Computed values

r²SCAN predicts that orthorhombic Y5GeSe4 (Immm, #71) has a minimum Y–Ge interatomic distance of 2.84 Å and a minimum Y–Se interatomic distance of 2.89 Å. r²SCAN predicts that orthorhombic Y2InSn (Amm2, #38) has a minimum In–Sn interatomic distance of 2.93 Å, a minimum Y–In interatomic distance of 3.13 Å and a minimum Y–Sn interatomic distance of 3.16 Å. r²SCAN shifted to the HSE06 gap predicts that monoclinic PbPuV2O8 (C2/m, #12) has a long-wavelength refractive index of 2.04, an ion-clamped dielectric constant of 4.17, a refractive index at 589 nm of 2.11, an optical birefringence (λ → ∞) of 0.101, a birefringence (λ = 589 nm) of 0.107 and a V-number of 20. r²SCAN predicts that La5RuPt2 (C2/m) has a cell volume per atom of 32.5 Å³/atom. r²SCAN shifted to the HSE06 gap gives monoclinic La2AuAs2O (C2/m, #12) a long-wavelength refractive index of 3.70, an ion-clamped dielectric constant of 13.7, a refractive index at 589 nm of 3.97, an optical birefringence (λ → ∞) of 0.809, a birefringence (λ = 589 nm) of 0.693 and a direct-transition absorption onset at α = 1 × 10⁴ cm⁻¹ of 0.89 eV. r²SCAN+rVV10 shifted to the HSE06 gap gives Ga2UBr8 (C2/m) an index of refraction along b at a wavelength of 589 nm of 1.89, a refractive index at 589 nm at 14° to the c axis of 2.02 and a refractive index at 589 nm for light polarized at 53° to a of 2.05. r²SCAN+rVV10 gives NH4NaPO3F·H2O (Pc) an elastic stiffness C46 of 0.8 GPa. r²SCAN+rVV10 gives Tl2Np2PuS6 (C2/m) a maximum spin moment within an atomic sphere of 4.51 μ_B.